HfVC (Pmn21)
functional: BEEF-vdW
enthalpy of formation: -0.5 eV/atom

Cd2Sn2As2BiSb (C2), at 1 GPa
functional: DFT-r2SCAN
remark: without LO-TO splitting
ω_max(Γ): 208 1/cm

Ga2B4N3P3 (C222, orthorhombic)
functional: TM
hole effective mass (harmonic mean over directions): 0.514 m_0

Zr7NbPd2 (Amm2)
functional: PET-MAD-S 1.6 (machine-learned potential)
Debye temperature from elastic wave velocities: 256.0 K

tantalum diselenide (R-3m, rhombohedral), +1.12% shear deformation between [1-100] and [11-20]
functional: r2SCAN+D3(BJ)
average nearest-neighbour interatomic distance: 2.587 Å
distance from tantalum to the closest atom in its first coordination shell: 2.587 Å
maximum distance from Ta to its first-shell neighbors: 2.593 Å

MnIn12 (Im-3)
functional: DFT-HSE06
remark: doubtful
atomic volume: 26 Å³/atom

Lu6WS12 (R-3, rhombohedral)
functional: DFT-r2SCAN
enthalpy of formation: -1.9 eV/atom

MgHfZn6 (P4/mmm, tetragonal)
functional: DFT-PBEsol
atomic volume: 16 Å³/atom